Calculated properties

Q: What does DFT (r2SCAN) give for B2MgN2TiV (R3m, no. 160)?
A: The V/N is 8.9 A^3/atom.

Q: What does DFT (r2SCAN) give for CsAlS2 (C2/c)?
A: The V/N is 31.3 A^3/atom.